Simulation summary

Compound & Case & Functional & Remark & Result \\
\hline
gaseous AlMe(tBu) & name: (tert-butyl)(methyl)aluminium & PBE0-D3(BJ)//ωB97X-D3(BJ) & not checked against measurements & vertical ionization potential 6.77 eV; VEA 0.61 eV; AEA 0.92 eV; vertical detachment energy of the anion 1.14 eV \\
gaseous MoF5 & name: molybdenum pentafluoride & ωB97M-V//ωB97X-D3(BJ) & not checked against measurements & vertical ionization potential 10.62 eV; ionization energy (adiabatic) 10.23 eV; VEA 2.66 eV; AEA 3.35 eV; vertical detachment energy of the anion 3.94 eV \\
gaseous SiEt4 & name: tetraethylsilane & ωB97M-V//ωB97X-D3(BJ) & not checked against measurements & vertical ionization potential 9.62 eV; ionization energy (adiabatic) 8.64 eV \\
gaseous Ga(C5Me5) & name: (pentamethylcyclopentadienyl)gallium & ωB97M-V//ωB97X-D3(BJ) & not checked against measurements & vertical ionization potential 7.68 eV \\
gaseous HfCl2Br & name: bromodichlorohafnium & ωB97M-V//ωB97X-D3(BJ) & not checked against measurements & vertical ionization potential 7.97 eV; ionization energy (adiabatic) 7.72 eV; VEA 1.32 eV; AEA 1.35 eV; vertical detachment energy of the anion 1.46 eV \\
gaseous SiHEt2 & name: diethylhydridosilicon & PBE0-D3(BJ)//ωB97X-D3(BJ) & not checked against measurements & vertical ionization potential 7.51 eV; ionization energy (adiabatic) 6.52 eV; VEA 0.35 eV; vertical detachment energy of the anion 1.40 eV \\
gaseous HfH4 & name: hafnium tetrahydride & PBE0-D3(BJ)//ωB97X-D3(BJ) & not checked against measurements & vertical ionization potential 10.69 eV; adiabatic ionisation energy to the rearranged cation 8.85 eV; VEA 0.32 eV; AEA 0.51 eV; vertical detachment energy of the anion 0.90 eV \\
gaseous Hf(NMe2)3(OEt) & name: tris(dimethylamido)(ethoxo)hafnium & ωB97M-V//ωB97X-D3(BJ) & not checked against measurements & vertical ionization potential 7.71 eV; ionization energy (adiabatic) 6.99 eV \\
gaseous W(CO)(N2) & name: carbonyl(dinitrogen)tungsten & r2SCAN-D4//ωB97X-D3(BJ) & not checked against measurements; a ground state's spin is unsure & vertical ionization potential 7.11 eV; ionization energy (adiabatic) 7.07 eV; AEA 1.66 eV \\
gaseous WBr & name: tungsten monobromide & PBE0-D3(BJ)//ωB97X-D3(BJ) & not checked against measurements; includes a large, rough spin-orbit shift & vertical ionization potential 8.00 eV; ionization energy (adiabatic) 7.84 eV; VEA 1.36 eV \\
gaseous GeF & name: fluorogermylidyne radical & PBE0-D3(BJ)//ωB97X-D3(BJ) & not checked against measurements & vertical ionization potential 7.66 eV; ionization energy (adiabatic) 7.57 eV; VEA 0.97 eV; AEA 1.04 eV; vertical detachment energy of the anion 1.12 eV \\
gaseous ZrH2F & name: fluorodihydridozirconium & CCSD(T)//ωB97X-D3(BJ) & not checked against measurements & vertical ionization potential 7.83 eV; ionization energy (adiabatic) 7.52 eV \\